DFT results

rutile hafnium oxide, face: (3 0 1) / r²SCAN+rVV10 / contribution of {301} to the surface area of the equilibrium crystal shape (ECS): 0.0 %